Calculated properties

With r²SCAN+D4, we obtain for Cs2Ba2AsSb [P4mm] (at 0.5 GPa) (remark: without LO-TO splitting) a top zone-centre optical mode of 122 1/cm.

Calculations on Na2AgAs [No. 63] (on the lattice of Na2AgSb) with HSE06 yield a calculated minimum direct band gap of 1.246 eV.